DFT results

| crystal | space group | method | DOS within ~0.4 eV of EF [states/eV per atom] |
|---|---|---|---|
| Y2CoNiB2N2 | P-4m2 | LDA | 0.323 |